DFT results

At the GGA-PBEsol level, In3AlAsSb3 (space group P3m1) shows an elastic constant C33 of 95.79 GPa, an elastic constant C44 of 18.83 GPa, a Poisson's ratio (Hill average) of 0.295, a Vickers hardness (empirical estimate) of 3.428 GPa, a longitudinal speed of sound in a polycrystal of 3.824 km/s and a transverse speed of sound in a polycrystal of 2.063 km/s.
At the GGA-PBEsol level, KLiPtF₆ (space group P312) shows an elastic constant C33 of 39.67 GPa, an elastic constant C44 of 14.58 GPa, a Poisson's ratio (Hill average) of 0.305, a longitudinal speed of sound in a polycrystal of 3.237 km/s, a transverse speed of sound in a polycrystal of 1.714 km/s and an elastic Debye temperature of 229.0 K.
According to GGA-PBEsol, Zr₂PdAl₃ (space group R3̄m) has an elastic constant C33 of 245.1 GPa, an elastic constant C44 of 68.68 GPa, a Drude plasma energy (mean over directions) of 3.099 eV, a Drude plasma energy (in the basal plane) of 2.813 eV, a Drude plasma energy (along c) of 3.604 eV and a resistivity times mean free path, ρλ (mean over directions) of 16.36 10⁻¹⁶ Ω m².
At the GGA-PBEsol level, LaYPd4Al2 (space group P-6m2) shows an elastic constant C33 of 135.8 GPa, an elastic constant C44 of 31.85 GPa, a Poisson's ratio (Hill average) of 0.338, a longitudinal speed of sound in a polycrystal of 4.492 km/s, a transverse speed of sound in a polycrystal of 2.223 km/s and an elastic Debye temperature of 277.6 K.
At the GGA-PBEsol level, Ti₃NiRh₂ (space group P4/mmm) shows an elastic constant C33 of 242.9 GPa, an elastic constant C44 of 57.20 GPa, a Poisson's ratio (Hill average) of 0.389, a longitudinal speed of sound in a polycrystal of 5.697 km/s, a transverse speed of sound in a polycrystal of 2.431 km/s and an elastic Debye temperature of 339.5 K.
According to HISS, Pt₄Zn (space group I4/m) has an elastic constant C33 of 306.0 GPa, an elastic constant C44 of 96.52 GPa, a Poisson's ratio (Hill average) of 0.375, a longitudinal speed of sound in a polycrystal of 4.134 km/s, a transverse speed of sound in a polycrystal of 1.851 km/s and an elastic Debye temperature of 253.1 K.
At the GGA-PBEsol level, ordered ZrAuGa₀.₅Al₀.₅ (space group P6̄m2) shows an elastic constant C33 of 143.8 GPa, an elastic constant C44 of 55.29 GPa, a Drude plasma energy (mean over directions) of 4.293 eV, a Drude plasma energy (in the basal plane) of 3.043 eV, a Drude plasma energy (along c) of 6.064 eV and a resistivity times mean free path, ρλ (mean over directions) of 10.99 10⁻¹⁶ Ω m².
At the rVV10 level, B2Cl3I3 (space group P-6) shows an elastic constant C33 of 11.12 GPa, an elastic constant C44 of 2.10 GPa and a Poisson's ratio (Hill average) of 0.308.
According to rVV10, ordered SnS₀.₅SeTe₀.₅ (space group P3m1) has an elastic constant C33 of 35.53 GPa, an elastic constant C44 of 10.36 GPa and a Poisson's ratio (Hill average) of 0.328.
According to GGA-PBEsol, Ta₂CoIr₃ (space group R3̄m) has an elastic constant C33 of 543.3 GPa, an elastic constant C44 of 117.7 GPa, a Poisson's ratio (Hill average) of 0.307, a longitudinal speed of sound in a polycrystal of 5.157 km/s, a transverse speed of sound in a polycrystal of 2.719 km/s and an elastic Debye temperature of 368.8 K.
According to GGA-PBEsol, YAgSSe (space group R3̄m) has an elastic constant C33 of 98.56 GPa, an elastic constant C44 of 26.06 GPa, a Poisson's ratio (Hill average) of 0.376, a longitudinal speed of sound in a polycrystal of 4.103 km/s, a transverse speed of sound in a polycrystal of 1.831 km/s and an elastic Debye temperature of 218.4 K.
At the GGA-PBEsol level, Pb₃Sn₂SeTe₄ (space group R3m) shows an elastic constant C33 of 68.68 GPa, an elastic constant C44 of 47.88 GPa, a Poisson's ratio (Hill average) of 0.244, a longitudinal speed of sound in a polycrystal of 3.357 km/s, a transverse speed of sound in a polycrystal of 1.954 km/s and an elastic Debye temperature of 204.5 K.